DFT results

Q: What does r²SCAN give for polar o-HfO2 co-doped with cation-site Sc (3.12%) and anion-site H (1.56%) (stress-free, one quasi-random Hf31ScO63H cell, single domain, axis 1 the long one and 3 along the polarization as counted from fluorite) (remark: not checked against measurements)?
A: The elastic modulus C44 is 94 GPa, the elastic modulus C55 is 92 GPa and the elastic modulus C66 is 133 GPa.

Q: What does ωB97M-V/SMD//B3LYP-D4 give for Si-C bond breaking by acid hydrolysis (H3O⁺, aqueous) in the SiF3-CH3 cluster model of a low-dielectric-constant organosilicate (3 further explicit waters, etchant at 1 mol/L, associative path) (remark: this method missed its lab check; probably too high, as the hydronium must stay beside the bond)?
A: The electronic energy ΔE of the prereaction complex referenced to the free reactants is -14.5 kJ/mol, the electronic energy change from the isolated reactants to the first TS (silicon–oxygen bond formation and hydrogen transfer) is 35.7 kJ/mol, the electronic energy of the first intermediate (adduct) relative to the separated reactants is 12.3 kJ/mol, the electronic energy of the second transition state relative to the separated reactants (Si-O forms and H transfer) is 62.2 kJ/mol, the electronic energy of the addition intermediate Int2 relative to the separated-reactant asymptote is 20.8 kJ/mol and the electronic energy change from the separated reactants to transition state 3 (Si-O bond dissociation) is 36.9 kJ/mol.

Q: What does ωB97X-D3(BJ) give for the gas-phase ligand exchange Rh(acac)(cod) + Al(CH3)3 → Rh(CH3)(cod) + Al(acac)(CH3)2 (acac: acetylacetonate, cod: 1,5-cyclooctadiene)?
A: The r(Rh–O) of the reacting bond in the first reactant is 2.05 Å, the Mayer bond index for the Rh-O bond that reacts in the first reactant is 0.70, the Rh partial charge in the first reactant (Hirshfeld scheme) is 0.34 e, the bond distance d(Al–C) (reactant 2, reacting bond) is 1.96 Å, the Mayer bond order of the reacting Al-C bond in the second reactant is 1.05 and the Hirshfeld partial charge on the Al atom of the second reactant is 0.59 e.

Q: What does PBEsol give for a TiN(001)/amorphous Al2O3/TiN(001) structure with its oxygen content raised by 5.2 atoms per nm² (interface 1) (remark: one small model of the interface; the same calculation in HSE06 failed its lab check)?
A: The electron Schottky barrier height at the metal/oxide interface is 2.61 eV.